NH$_2$ on Cl-functionalized α-cristobalite SiO$_2$(101) (4.9 Cl per nm²), coverage 0.61 per nm², intact; r2SCAN+rVV10 (remark: at best metastable, as a reacted form is lower in r2SCAN+rVV10); deformation energy of the surface: 1.13 eV; deformation energy of the adsorbate: 0.06 eV; interaction energy of the deformed adsorbate and surface: -1.54 eV; nonlocal dispersion term of the adsorption energy: -0.13 eV; zero-point energy change on adsorption: 0.17 eV; highest harmonic wavenumber of the adsorbate: 3579 cm-1
O2 adsorbed on β-Si3N4(10-10) with 4.5 NH2 and 4.5 NH per nm², coverage 0.76 per nm², intact; r2SCAN+rVV10 (remark: at best metastable, as a reacted form is lower in r2SCAN+rVV10); deformation energy of the surface: 0.00 eV; deformation energy of the adsorbate: 0.00 eV; interaction energy of the deformed adsorbate and surface: -0.17 eV; nonlocal dispersion term of the adsorption energy: -0.11 eV; zero-point energy change on adsorption: 0.01 eV; highest harmonic wavenumber of the adsorbate: 1620 cm-1
Pt(MeCp)Me3 adsorbed on bare GaAs(110), coverage 0.74 per nm², intact; r2SCAN+rVV10 (remark: partly dissociated, with a bond stretched by over 18%); deformation energy of the surface: 0.52 eV; deformation energy of the adsorbate: 2.02 eV; interaction energy of the deformed adsorbate and surface: -3.58 eV; nonlocal dispersion term of the adsorption energy: -0.63 eV
CoCp(CO)2 adsorbed on fluorinated rutile TiO2(110), with 5.2 terminal F and 5.2 bridging F per nm², coverage 0.87 per nm², intact; r2SCAN+rVV10 (remark: the gap nearly closes, so it's sensitive to the cell and method; the surface is metastable, as it has a lower form); deformation energy of the surface: 0.73 eV; deformation energy of the adsorbate: 0.54 eV; interaction energy of the deformed adsorbate and surface: -2.43 eV; nonlocal dispersion term of the adsorption energy: -0.45 eV
CoCp(CO)2 adsorbed on Ge(100)-(2×1), with one OH and one H on each dimer, and every OH on the same side of the row, coverage 0.78 per nm², intact; r2SCAN+rVV10 (remark: at best metastable, as a reacted form is lower in r2SCAN+rVV10); deformation energy of the surface: 0.07 eV; deformation energy of the adsorbate: 0.01 eV; interaction energy of the deformed adsorbate and surface: -0.73 eV; nonlocal dispersion term of the adsorption energy: -0.36 eV
N$_2$ on fluorinated bixbyite Y$_2$O$_3$(111) (3.1 bridging F/nm²), coverage 0.52 per nm², intact; r2SCAN+rVV10; deformation energy of the surface: 0.01 eV; deformation energy of the adsorbate: 0.00 eV; interaction energy of the deformed adsorbate and surface: -0.31 eV; nonlocal dispersion term of the adsorption energy: -0.09 eV; zero-point energy change on adsorption: 0.03 eV; highest harmonic wavenumber of the adsorbate: 2432 cm-1
PH$_3$ on GaN(0001) with 0.75 F per top Ga atom, coverage 0.95 per nm², intact; r2SCAN+rVV10 (remark: the slab has an unscreened polarization field; a bond of the surface opens); deformation energy of the surface: 1.00 eV; deformation energy of the adsorbate: 0.32 eV; interaction energy of the deformed adsorbate and surface: -3.11 eV; nonlocal dispersion term of the adsorption energy: -0.17 eV; zero-point energy change on adsorption: 0.13 eV; highest harmonic wavenumber of the adsorbate: 2546 cm-1
Hf(NMe2)4 adsorbed on fluorinated bixbyite In2O3(111), with 10.1 F per nm², coverage 0.56 per nm², intact; r2SCAN+rVV10 (remark: the gap nearly closes, so it's sensitive to the cell and method; one of several forms of this termination; a bond of the surface opens); deformation energy of the surface: 2.16 eV; deformation energy of the adsorbate: 2.15 eV; interaction energy of the deformed adsorbate and surface: -7.58 eV; nonlocal dispersion term of the adsorption energy: -0.95 eV
NF$_3$ at the θ-TaN(0001) surface, fully NH-terminated on the next N sites, coverage 1.12 per nm², intact; r2SCAN+rVV10 (remark: an idealized termination; at best metastable, as a reacted form is lower in r2SCAN+rVV10); deformation energy of the surface: 0.00 eV; deformation energy of the adsorbate: 0.00 eV; interaction energy of the deformed adsorbate and surface: -0.20 eV; nonlocal dispersion term of the adsorption energy: -0.16 eV; zero-point energy change on adsorption: 0.01 eV; highest harmonic wavenumber of the adsorbate: 1037 cm-1
CoCp2 adsorbed on a free monolayer of WS2, coverage 0.72 per nm², intact; r2SCAN+rVV10 (remark: the gap nearly closes, so it's sensitive to the cell and method); deformation energy of the surface: 0.00 eV; deformation energy of the adsorbate: 0.01 eV; interaction energy of the deformed adsorbate and surface: -0.58 eV; nonlocal dispersion term of the adsorption energy: -0.37 eV
EtOH adsorbed on bare GaP(110), coverage 0.80 per nm², intact; r2SCAN+rVV10; deformation energy of the surface: 0.16 eV; deformation energy of the adsorbate: 0.05 eV; interaction energy of the deformed adsorbate and surface: -1.42 eV; nonlocal dispersion term of the adsorption energy: -0.22 eV
Hf(NMe2)4 adsorbed on hydroxylated monoclinic ZrO2(001), with 7.5 bridging OH per nm², coverage 0.93 per nm², intact; r2SCAN+rVV10 (remark: at best metastable, as a reacted form is lower in r2SCAN+rVV10); deformation energy of the surface: 1.61 eV; deformation energy of the adsorbate: 2.70 eV; interaction energy of the deformed adsorbate and surface: -6.57 eV; nonlocal dispersion term of the adsorption energy: -1.20 eV